compound & system & functional & remark & E$_m$ of the Mg–vacancy complex on Ru sites, ∥ [2$\bar{1}$$\bar{1}$0] [eV] & E$_m$ of the Mg–vacancy complex on Ru sites, ∥ [01$\bar{1}$0] [eV] \\
\hline
Mg diffusion along the Ru(0001)/Ti-terminated TiN(111) coincidence interface & 16:13 heterointerface supercell, azimuthal angle 13.9°, misfit strain of 0.3% and 0.3% accommodated in TiN & r²SCAN & this method missed its lab check; an idealized interface & 2.32 & 2.32 \\